Crystal & Space group & Theory & Result \\
\hline
Sn$_{5}$Zn$_{3}$Ir$_{2}$ & P3, #143 & r²SCAN & magnetic moment per atom 0.0 μ_B/atom \\
RuAuF$_{7}$ & P$\bar{1}$, #2 & r2SCAN+rVV10 & mean atomic volume 14 Å³/atom \\